Simulation summary

1. Si(100)-(2×1), with one OH and one H on each dimer, and every OH on the same side of the row, band of the Si-O stretch of OH bonded to Si (2 modes per cell) at the reacting site before the step O-H* + Hf(NEtMe)4 → O-Hf(NEtMe)3* + HNEtMe, 1.2 nm² cell: r²SCAN+rVV10 (remark: not checked against measurements; this method's intensities are noisy on Si and Ge, and weak ones by twofold or more) infrared band strength per cell for out-of-plane polarisation 140 km/mol
2. α-cristobalite SiO2(101) surface with 4.9 single silanol groups per nm², band of the skeletal bend at Si bonded to three Cl and O (mixed with the antisymmetric Si-Cl stretch of Cl bonded to Si; bend of OH bonded to Hf; one mode per cell) at the reacting site after the step Hf-O-H* + SiCl4 → Hf-O-SiCl3* + HCl (earlier: HfCl4 binds at O-H and loses Cl as HCl, then H2O replaces the grafted group's Cl with OH, releasing HCl (three times)), lateral cell size 1.6 nm²: rev-vdW-DF2 (remark: not checked against measurements; the product may have lower forms) infrared band strength per cell for out-of-plane polarisation 72 km/mol